Calculated properties

1. β-Si₃N₄(0001) (6.0 OH/nm², 6.0 NH/nm²), surface N atom (bonded to 2 H and 2 Si; donating 2 H bonds to O; 1.3 Å below the adsorbate-free surface's top heavy atom) beside intact adsorbed HfCl4, surface coverage 0.67 nm⁻²: PBEsol ΔSCF on r2SCAN+rVV10 geometries (remark: its lab check passed, but had no case like this; the surface is metastable, as it has a lower form; a bond of the surface opens) N 1s core-level binding energy (CLBE, from the surface's pre-adsorption vacuum level, aligned to one measured peak) 405.73 eV, N 1s relative binding energy (substrate line set to zero) 2.81 eV
2. Co-terminated fluorite CoSi2(210) with a flat, clean surface, 1×1 surface unit cell: DFT-r2SCAN Δd_12/d_12 -2.5 %
3. anion-substituted wurtzite Al₀.₆₇Sc₀.₃₃N with 4.17 C and 4.17 O atoms per 100 anion sites, stress-free, Al₃₂Sc₁₆C₂N₄₄O₂ SQS supercell, one configuration: DFT (LDA) (remark: the same calculation in r2SCAN+rVV10 missed its lab check) ε_∞,⊥ 5.43, high-frequency dielectric constant parallel to the c axis 5.88
4. amorphous In-Ga-Zn oxide (In:Ga:Zn = 1:2:1), Zn atom (bonded to 4 O at 1.91 to 2.14 Å), defect-free, quenched sample 4: HSE06 on r2SCAN geometries (remark: such values missed their lab check; a learned potential made the glass; the sign means little, as η is near 1) QCC C_Q for Zn-67 -24.3 MHz
5. Cl_i in a-In-Zn-O (In:Zn = 1:2), at a site where it rests at charge -1 as a chloride ion, with Cl bonded to In at 2.64 Å, Zn at 2.82 Å, In at 2.89 Å, Fermi level at the conduction band minimum, against ½Cl2: DD-PBE0 (remark: a learned potential made the glass; not checked against measurements; one site in one model) charged-state formation energy (q = -1) -0.98 eV
6. aqueous Si(OH)-O at a corner of the cube Si8O12, whose other corners bear H, before any attack on the bond shown by the dash: ωB97M-V/SMD//B3LYP-D4 Wiberg bond index (WBI) for the Si-O bond to the departing group 0.72, IAO charge on the central Si atom 1.97 e, intrinsic atomic orbital (IAO) charge of the departing oxygen -1.01 e, highest occupied MO energy -11.339 eV, LUMO level (possibly a diffuse orbital) 0.742 eV
7. 2H Cu₃Al martensite, top surface (100), transport within that plane at right angles to [001], monocrystalline, completely diffuse boundary scattering, cell chosen with a < b: r2SCAN + a Boltzmann size-effect model (remark: not checked against measurements; its bulk resistivity comes from a calculation that missed its lab check) 295 K resistivity of a square nanowire, 5 nm × 5 nm cross-section 20.9 μΩ-cm, 295 K resistivity of a square nanowire, 10 nm × 10 nm cross-section 13.3 μΩ-cm, 295 K resistivity of a square nanowire, 20 nm × 20 nm cross-section 9.28 μΩ-cm
8. fluorinated bixbyite In₂O₃(111) with 3.4 bridging F per nm², after 3.4 O per nm² were each swapped for 2 F, in-plane supercell area: 1.78 nm2: HSE06//r2SCAN+rVV10 (remark: a rebuilt layer, which a real surface needn't reach) E_VBM − E_vac of the slab -8.24 eV, conduction band edge position of the slab vs. vacuum -5.48 eV
9. dipolar dissociation (DD) channel e⁻ + SiHFI → F⁻ + [SiHI]⁺ + e⁻ (gas phase): PBE0-D3(BJ)//ωB97X-D3(BJ) (remark: not checked against measurements) thermochemical threshold E_th(0 K) 10.47 eV
10. substitutional Cl at the O site in a-InGaZnO with In:Ga:Zn = 2:1:1, original site bonds O–Ga 1.84 Å, O–Zn 1.86 Å, O–In 2.14 Å, E_F = E_CBM, chemical potentials from ½Cl₂ and ½O₂: HSE06 (relaxed in HSE06) (remark: a learned potential made the glass; not checked against measurements; one site in one model; includes a lasting rearrangement of the glass) charged-state formation energy (q = +1) 1.14 eV
11. the reaction SiCl(CH3)2* → SiClCH3* + CH3* on Ru(0001): rev-vdW-DF2 (remark: this method missed its lab check) forward activation barrier from the adsorbed reactant 0.26 eV
12. pseudomorphic niobium film two atomic layers thick on (110)-oriented tantalum: r2SCAN+rVV10 (remark: the added element's arrangement is assumed) d-band centroid of outermost-layer Nb measured from the Fermi level 0.97 eV
13. the gas-phase dissociative ionization e⁻ + MoO2Cl(OEt) → MoO2(OEt)⁺ + Cl + 2 e⁻: ωB97M-V//ωB97X-D3(BJ) (remark: not checked against measurements) thermochemical threshold E_th(0 K) 12.80 eV
14. O vacancy close to the SiO₂/GaN interface for the two polar orientations of GaN, depth 0.7 Å in a-SiO₂ from interface 1 with the Ga face (0001) of GaN, site with 2 Ga and 1 Si neighbours: DFT-HSE06 (remark: one site in one model; one charge is only metastable; this method missed its lab check) optical (vertical) defect level for charge -1 → 0, referenced to the valence band edge of GaN 2.22 eV, lattice relaxation energy following the vertical -1 → 0 transition 1.14 eV, mass-weighted structural difference between the equilibrium geometries in charge states 0 and -1 4.0 amu^½ Å
15. adsorbed AlCl₂ on Al/Sc-terminated Al₃Sc(111): rev-vdW-DF2 shortest aluminum-aluminum bond from adsorbate to surface 2.65 Å, shortest adsorbate-to-substrate Al–Sc bond distance 2.96 Å, shortest adsorbate-to-substrate Cl–Sc bond distance 2.64 Å, longest Al-Cl bond length in the adsorbate 2.25 Å
16. non-crystalline In-Zn oxide of metal composition In:Zn = 2:1, O atom (neighbours Zn at 1.93 Å (which has 4 O), Zn at 2.00 Å (4 O), Zn at 2.02 Å (4 O), In at 2.33 Å (6 O); 3.11 Å from the defect) at an O vacancy (charge +1; the missing O was bonded to 2 In and 2 Zn; nearest metals In at 1.8 Å, Zn at 2.3 Å, Zn at 2.6 Å, In at 2.6 Å and Zn at 3.3 Å): HSE06 on r2SCAN geometries (remark: a learned potential made the glass; it may ionize in a larger cell; this form is never the stable one in HSE06) s-orbital spin population in the atom's PAW sphere 0.007 electrons, p-electron spin moment of the atom within its PAW sphere 0.085 electrons
17. a free-standing (001) film of 6 cation layers cut from polar orthorhombic (Pca21) ZrO2, polar axis c, with 2 H2O taken up on each face per 27 Å² cell, faces named by its polarization as cut: HSE06 on r2SCAN+rVV10 geometries (remark: not checked against measurements; the film left that phase as it relaxed, and what it became depends on the search; sensitive to the arrangement of H) difference in vacuum energy level, positively poled face minus negatively poled face -0.35 eV
18. bare TiN(100) slab, reaction Ru(tmm)(CO)3 → Ru(tmm)(CO)2* + CO* (Ru(tmm)(CO)3 = tricarbonyl(trimethylenemethane)ruthenium) at a full inhibitor layer of pyrrole (bound by pyrrole → C4H4N* + ½ H2; 3.9 per nm²), less one molecule per cell,, 1.78 nm² periodic slab model: optB88-vdW//r2SCAN+rVV10 (remark: not checked against measurements; the inhibitors move aside, over an unknown barrier) E(adsorbed products) − E(separated reactants) -0.02 eV
19. amorphous SiO₂ surface with an OH density of 4.1 nm⁻², bis(2,4-dimethylpentadienyl)ruthenium adsorbed on a full inhibitor layer of (dimethylamino)trimethylsilane (bound by SiMe3(NMe2) + H* → SiC3H9* + C2H7N; 2.8 per nm²), less one molecule per cell,, 1.45 nm² periodic slab, gas held at 10 Pa: transition-state theory on rev-vdW-DF2//r2SCAN+rVV10 (remark: not checked against measurements; one patch of a glass that a learned potential made; the slab has a lower form; with estimated vibrations) log10 of the equilibrium site occupancy (fraction of sites) by the intact molecule at 250 °C, neglecting reactions -9.3
20. surface decomposition of CF₃C(O)CC(CF₃)O* to CF₂C(O)CC(CF₃)O* + F* on the Al termination of θ-CuAl₂(001): harmonic transition-state theory on optB88-vdW//rev-vdW-DF2 (remark: the same calculation in rev-vdW-DF2 missed its lab check on barriers) log10 k_fwd (s⁻¹) at 200 °C 12.1, log10 k_fwd (s⁻¹) at 300 °C 12.1, log10 k_fwd (s⁻¹) at 400 °C 12.2, log10 of the backward rate constant in site⁻¹ s⁻¹ at 300 °C and unit coverages -3.8
21. amorphous HfO2 with 6.7 OH per nm², bis(cyclopentadienyl)dimethylhafnium adsorbed on a full inhibitor layer of acetic acid (bound by AcOH + OH* → C2H3O2* + H2O; 6.7 per nm²), 1.19 nm² cell: ωB97M-V//r2SCAN+rVV10 (remark: not checked against measurements; one patch of a glass that a learned potential made) molecular ΔE_ads (negative for binding) -0.95 eV
22. GaN(0001) with 75% of the surface Ga atoms terminated by OH and 25% by H₂O, after adsorption of 1.0 HF/nm², in-plane supercell area: 1.05 nm2: r2SCAN+rVV10 (remark: the polar slab has an unscreened field; the starting surface has a lower form) initial mean Bader charge of surface Ga later bonded to 1 added F 1.74 e, mean net atomic charge (Bader) after modification, surface Ga with 1 added F neighbors 1.78 e, average backbond length to N before the modification for surface Ga bound to 1 of the added F (intact backbonds only) 1.949 Å, mean Ga–N back-bond length after modification, intact back bonds of surface Ga bonded to 1 added F 1.941 Å
23. a-InGaZnO₄, one H2O molecule, at rest in the lowest-energy site of one cell, centered 2.05 Å from the nearest atom of the pristine glass, shortest contact H–O 1.31 Å: r2SCAN+rVV10 (remark: a learned potential made the glass; bonds of the glass change; for the intact gas, which may also react with the glass) ω_harm of the guest (7th highest mode, fixed host) 470 cm-1, ω_harm of the guest (8th highest mode, fixed host) 340 cm-1, ω_harm of the guest (9th highest mode, fixed host) 310 cm-1
24. the gas-phase dissociation BH2Br → BH2 + Br: ωB97M-V//ωB97X-D3(BJ) (remark: not checked against measurements) dissociation energy at 0 K 4.54 eV